1. beta-ZrF<sub>4</sub> (100), ligand transfer F* + Hhfac → hfac* + HF, which hands hfac to a top Zr atom (originally bonded to 6 F), 1.54 nm² cell: r2SCAN+rVV10 O-Zr distance of the newly formed bond in the product 2.17 Å